Q: What does HISS+SOC give for monoclinic Sr2ZnPBi (010) in P2_1/m (thickness t = 6.7 Å)?
A: The electron affinity (EA) is 2.8 eV.

Task: estimate the EAM (force field) result for Pt4NiCo5 in Cmmm.
Answer: G_VRH 60.56 GPa, aggregate Young's modulus Y (VRH) 166.0 GPa, highest zone-center phonon frequency of the computed cell 264.2 1/cm, Poisson's ratio (Voigt–Reuss–Hill average) 0.371, longitudinal sound speed in the polycrystalline material 4.411 km/s and polycrystalline shear wave velocity 1.999 km/s

Task: estimate the PET-OMat-S (machine-learned potential) result for orthorhombic Al5NP3As in Imm2 (remark: without LO-TO splitting).
Answer: highest optical phonon frequency at Γ 516 1/cm

Task: estimate the MACE-MPA-0 (machine-learned potential) result for monoclinic Tl2PdHgCl6 (010) in C2/m (thickness t = 10.2 Å).
Answer: specific surface energy 0.1 J/m^2

Task: estimate the DFT-HSE06 result for trigonal KMnVF6 (11-20) in P312 (thickness t = 8.2 Å).
Answer: max. atomic spin moment ms 4.446 μ_B

Task: estimate the DFT (LDA) result for cubic ZrCu2Zn (110) in Fm-3m (thickness t = 10.8 Å).
Answer: workfunction 4.2 eV

Task: estimate the DFT-HSE06 result for orthorhombic Sc3SeS2 (100) in Immm (thickness t = 5.5 Å) (remark: doubtful: it includes the strain energy of another functional's geometry).
Answer: specific surface energy 0.9 J/m^2

Q: What does rVV10 give for a 2D sheet of monoclinic ordered Hf0.5Ti0.5S0.5Se1.5 in Pm (N = 3 layers)?
A: The cleavage energy Ecl is 0.4 J/m^2.